crystal & symmetry & case & method & remark & defect formation energy [eV] \\
\hline
Cd5Zn3S8 & P3m1 & neutral Cd vacancy (site 4 of 5), 48-atom cell, from the pure elements & SOGGA & doubtful: it includes the strain energy of another functional's geometry & 3.96 \\
B$_2$Cr$_2$Ni & P4/mbm & neutral chromium-on-nickel antisite defect (Cr$_\text{Ni}$), 40-atom cell, from the pure elements & LDA & doubtful: it includes the strain energy of another functional's geometry & -0.34 \\
CuMoTi$_6$ & I4/mmm & neutral copper vacancy defect (v$_\text{Cu}$), 32-atom cell, from the pure elements & r²SCAN+SOC & doubtful: it includes the strain energy of another functional's geometry & 1.78 \\
C$_8$Si$_7$Sn & C2 & neutral silicon vacancy defect (v$_\text{Si}$) (site 4 of 4), 48-atom cell, from the pure elements & r²SCAN+D3(BJ) & - & 7.99 \\
Ga$_4$LaPt$_6$ & P-6m2 & neutral lanthanum-on-gallium antisite defect (La$_\text{Ga}$) (9-fold site), 33-atom cell, from the pure elements & PET-OMat-S (machine-learned potential) & doubtful: the cell, or its vacuum, may be too small for this result & 1.13 \\
Br$_2$O$_5$Sb$_4$ & P2$_1$/c & neutral antimony vacancy defect (v$_\text{Sb}$) (3-fold site), 44-atom cell, from the pure elements & LDA & doubtful: it includes the strain energy of another functional's geometry & 4.66 \\
C$_4$TaTi$_3$ & Cmmm & neutral carbon vacancy defect (v$_\text{C}$) (next to 2 Ta and 4 Ti), 32-atom cell, from the pure elements & r2SCAN & - & 1.10 \\
Cl$_4$LiTl & C2/m & neutral chlorine vacancy defect (v$_\text{Cl}$) (next to 2 Li and 1 Tl), 36-atom cell, from the pure elements & SevenNet-0+D3(BJ) (machine-learned potential) & - & 0.79 \\
O$_9$Sr$_3$TaTi$_2$ & P-3m1 & neutral oxygen vacancy defect (v$_\text{O}$) (next to 2 Ti), 30-atom cell, from the pure elements & HSE06 & doubtful: it includes the strain energy of another functional's geometry & 6.42 \\
Sc4InAlN6 & P2/m & neutral N vacancy (site 2 of 4), 24-atom cell, from the pure elements & r2SCAN & - & 3.12 \\
As$_3$Cu$_4$GeSr$_2$ & P-4m2 & neutral germanium-on-arsenic antisite defect (Ge$_\text{As}$) (5-fold site), 30-atom cell, from the pure elements & HSE06 & doubtful: it includes the strain energy of another functional's geometry & 1.16 \\
C$_2$GaZr$_3$ & P6$_3$/mmc & neutral zirconium self-interstitial (Zr$_\text{i}$), 36-atom cell, from the pure elements & SOGGA & doubtful: it includes the strain energy of another functional's geometry & 0.15 \\